Calculated properties

Mg2AsI (P3m1, no. 156), neutral point defect Vac_As, 36 atoms/cell by B3LYP => calculated widest gap near the Fermi level 1.491 eV, calculated gap between filled and empty levels 0.464 eV, net spin moment of the cell 1 μB, largest spin moment on one atom 0.025 μB
PtS2 (P-3m1, no. 164), point defect P_S, biaxial ε∥ = -0.8% on (0001), doping level 1/18 by PBE+D3(BJ) (remark: doubtful) => net spin moment of the cell 0.443 μB, largest spin moment on one atom 0.065 μB
CsRbGeF6 (F-43m) by SevenNet-0 (machine-learned potential) => energy of formation -2.74 eV per atom
Ga4AlP2As3 (Cm, no. 8) by DFT-r2SCAN => hole mass (harmonic mean over directions) 0.214 m_e
TaNbN2 (P-6m2), (11-20) surface, 4.4 Å film by DFT-PBEsol => density of states within about 0.2 eV of the Fermi level 0.729 states/eV per atom
scotlandite (PbSO3), (010) surface, 8.0 Å thick film by r²SCAN+rVV10 => ionization potential 6.19 eV
CeCo2Si2(100) surface (I4/mmm, no. 139), 7.8 Å thick film by DFT-PBEsol => surface energy 2.00 J/m²
PdAu4 (C2/m, no. 12) by DFT (LDA) => density of states within about 0.2 eV of the Fermi level 0.330 states/eV per atom
ordered Mg0.5Zn0.5O (P4/mmm, no. 123) by DFT-r2SCAN => bulk modulus 179 GPa
anatase TiO2, point defect Ta_Ti, site fraction 1/10 by DFT-PBEsol => substitution energy 0.70 eV
YSc3O6 (R3, no. 146), neutral point defect Vac_Sc (site 3 of 3), 40 atoms/cell by DFT-PBE => calculated widest gap near the Fermi level 3.770 eV, calculated gap between filled and empty levels 0.315 eV
Cs3BiSbBr9 (P3m1, no. 156) by PW91 (remark: doubtful: it includes the strain energy of another functional's geometry) => energy of mixing from Cs3Sb2Br9 and Cs3Bi2Br9 in the P-3m1 structure -0.199 meV/atom
MgIn3 (I4/mmm), (100) surface, 9.2 Å film by DFT-r2SCAN => work function 4.13 eV
Ta3WMo2 (Amm2), Ag substituting for Mo (14-fold site), 12.5% Ag by DFT-PBE => density of states within about 0.4 eV of the Fermi level 0.762 states/eV per atom
Pd2As (P31m, no. 157), point defect Si_As (site 1 of 2), site fraction 1/9 by DFT-r2SCAN => substitution energy -0.87 eV
BiSbSe3 (Cc), (010) surface, 11.2 Å film by HSE06@PBE => calculated band gap 1.49 eV